DFT results

Task: estimate the CCSD(T)//ωB97X-D3(BJ) result for the gas-phase dissociative electron attachment e⁻ + 4-ClC6H4NH2 → C6H6N (SMILES Nc1cc[c]cc1) + Cl⁻ (parent molecule: 4-chloroaniline) (remark: not checked against measurements).
Answer: thermochemical threshold energy at 0 K 0.63 eV

Q: What does CCSD(T)//ωB97X-D3(BJ) give for dissociative electron attachment to gas-phase Sn(O)H yielding SnH⁻ + O (remark: not checked against measurements)?
A: The thermochemical threshold energy at 0 K is 2.38 eV.

Q: What does PBE0-D3(BJ)//ωB97X-D3(BJ) give for dissociative electron attachment to gas-phase GeF2Br2 yielding GeF2Br⁻ + Br (remark: not checked against measurements)?
A: The thermochemical threshold energy at 0 K is -0.47 eV.

Q: What does CCSD(T)//ωB97X-D3(BJ) give for the gas-phase electron–CHCl2I collision process yielding the CHClI⁺ fragment ion, a neutral Cl atom and 2 free electrons?
A: The thermochemical threshold energy at 0 K is 11.08 eV.

Q: What does B2GP-PLYP-D3(BJ)//ωB97X-D3(BJ) give for the gas-phase dissociative electron attachment e⁻ + CF3SH → CF3S + H⁻ (parent molecule: trifluoromethanethiol) (remark: not checked against measurements)?
A: The thermochemical threshold energy at 0 K is 3.23 eV.

Q: What does ωB97M-V//ωB97X-D3(BJ) give for the gas-phase dissociative electron attachment e⁻ + PtI3 → PtI2 + I⁻ (remark: not checked against measurements)?
A: The thermochemical threshold energy at 0 K is -1.75 eV.

Task: estimate the CCSD(T)//ωB97X-D3(BJ) result for the gas-phase dissociative electron attachment e⁻ + Te(OH)(OiPr) → Te(OH)⁻ + OiPr (remark: not checked against measurements).
Answer: thermochemical threshold energy at 0 K 0.75 eV

Q: What does B2GP-PLYP-D3(BJ)//ωB97X-D3(BJ) give for the gas-phase dissociative electron attachment e⁻ + GeCl(NMe2) → Ge(NMe2)⁻ + Cl (remark: not checked against measurements; a ground state's spin is unsure)?
A: The thermochemical threshold energy at 0 K is 3.92 eV.

Q: What does ωB97M-V//ωB97X-D3(BJ) give for the gas-phase dissociative ionization e⁻ + c-C4H7F → C4H6F⁺ (SMILES F[C]1CCC1) + H + 2 e⁻ (parent molecule: fluorocyclobutane)?
A: The thermochemical threshold energy at 0 K is 11.19 eV.

Q: What does B2GP-PLYP-D3(BJ)//ωB97X-D3(BJ) give for the gas-phase dissociative electron attachment e⁻ + AlH3(SMe2) → AlH2(SMe2) + H⁻ (remark: not checked against measurements)?
A: The thermochemical threshold energy at 0 K is 3.08 eV.

Task: estimate the ωB97M-V//ωB97X-D3(BJ) result for the gas-phase dissociative electron attachment e⁻ + WOF4(AsH3) → WF4(AsH3) + O⁻ (remark: not checked against measurements).
Answer: thermochemical threshold energy at 0 K 5.49 eV

Q: What does CCSD(T)//ωB97X-D3(BJ) give for the gas-phase dissociative electron attachment e⁻ + PH2(OEt) → PH(OEt)⁻ + H (remark: not checked against measurements)?
A: The thermochemical threshold energy at 0 K is 2.46 eV.

Q: What does ωB97M-V//ωB97X-D3(BJ) give for the gas-phase ion-pair formation e⁻ + TeMeBr → TeBr⁻ + CH3⁺ + e⁻ (remark: not checked against measurements)?
A: The thermochemical threshold energy at 0 K is 9.59 eV.

Task: estimate the PBE0-D3(BJ)//ωB97X-D3(BJ) result for the gas-phase dissociative ionization e⁻ + SiMe3(dmp) → SiMe3 + dmp⁺ (rearranged) + 2 e⁻ (dmp: 3-dimethylaminopropyl) (remark: not checked against measurements).
Answer: thermochemical threshold energy at 0 K 8.68 eV

Q: What does PBE0-D3(BJ)//ωB97X-D3(BJ) give for the gas-phase ion-pair formation e⁻ + GeBrI3 → GeBrI2⁺ + I⁻ + e⁻ (remark: not checked against measurements)?
A: The thermochemical threshold energy at 0 K is 7.13 eV.

Task: estimate the PBE0-D3(BJ)//ωB97X-D3(BJ) result for the gas-phase electron–CBr3I collision process yielding the CBr2I⁺ fragment ion, a neutral Br atom and 2 free electrons.
Answer: thermochemical threshold energy at 0 K 9.84 eV

Task: estimate the CCSD(T)//ωB97X-D3(BJ) result for the gas-phase dissociative ionization e⁻ + TiClBr2 → TiClBr⁺ + Br + 2 e⁻ (remark: not checked against measurements).
Answer: thermochemical threshold energy at 0 K 11.89 eV

Task: estimate the PBE0-D3(BJ)//ωB97X-D3(BJ) result for the gas-phase dissociative electron attachment e⁻ + Sn(OH) → Sn⁻ + OH (remark: not checked against measurements).
Answer: thermochemical threshold energy at 0 K 2.38 eV

Task: estimate the B2GP-PLYP-D3(BJ)//ωB97X-D3(BJ) result for the electron-impact fragmentation of ZrCl2(OH) gas into the cation ZrCl(OH)⁺ and the atomic anion Cl⁻ (remark: not checked against measurements).
Answer: thermochemical threshold energy at 0 K 8.57 eV

Task: estimate the B2GP-PLYP-D3(BJ)//ωB97X-D3(BJ) result for the polar dissociation of an isolated MoCl5(SH) molecule to MoCl5⁻ and SH⁺ by electron impact (remark: not checked against measurements).
Answer: thermochemical threshold energy at 0 K 7.47 eV

Task: estimate the PBE0-D3(BJ)//ωB97X-D3(BJ) result for the gas-phase dissociative electron attachment e⁻ + ZnMe(CH2tBu) → ZnMe + CH2tBu⁻ (remark: not checked against measurements).
Answer: thermochemical threshold energy at 0 K 2.92 eV

Q: What does r²SCAN-D4//ωB97X-D3(BJ) give for the gas-phase dissociative electron attachment e⁻ + InH2(iPr) → InH(iPr)⁻ + H (remark: not checked against measurements)?
A: The thermochemical threshold energy at 0 K is 1.56 eV.

Q: What does r²SCAN-D4//ωB97X-D3(BJ) give for CHCl⁻ formation from C2HCl3 by gas-phase DEA with loss of neutral CCl2 (parent molecule: trichloroethylene) (remark: not checked against measurements)?
A: The thermochemical threshold energy at 0 K is 4.40 eV.

Q: What does r²SCAN-D4//ωB97X-D3(BJ) give for the gas-phase ion-pair formation e⁻ + GaMe2(nBu) → GaMe2⁺ + nBu⁻ + e⁻ (remark: not checked against measurements)?
A: The thermochemical threshold energy at 0 K is 9.00 eV.